With r2SCAN, we obtain for interstitial C at the Σ11 (113)[1-10] symmetric tilt grain boundary in fluorite CoSi2 (GB solute coverage = 1.07 atoms nm⁻²) (remark: not checked against measurements) an E_seg (best site, relative to the matching site in bulk CoSi₂, negative if bound) of -0.83 eV.